Calculated properties

[r²SCAN] amorphous In-Ga-Zn oxide (In:Ga:Zn = 3:2:1), O atom (bonded to 1 In, 1 Ga and 2 Zn; 3.97 Å from the defect) at interstitial H (charge +1; as a hydroxyl; nearest metals Ga at 2.2 Å, Ga at 2.4 Å, Zn at 2.5 Å, In at 3.0 Å and In at 3.0 Å) (remark: such values missed their lab check; a learned potential made the glass; the sign means little, as η is near 1): ¹⁷O quadrupolar coupling constant C_Q = 1.33 MHz, EFG asymmetry parameter η = 0.91
[r²SCAN] InGaZnO4 (R3m) containing 1.4×10²¹ cm⁻³ of Pb_Ga defects (11.1% of Ga sites), crystalline, Ga and Zn in distinct layers, ordered neutral dopants, lattice constants fixed at pristine r2SCAN values, SOC neglected (remark: not checked against measurements; a negative gap means that bands overlap; its carriers are neither clearly free nor bound): theoretical occupied–unoccupied gap of the doped cell on the sampled k-grid = -0.293 eV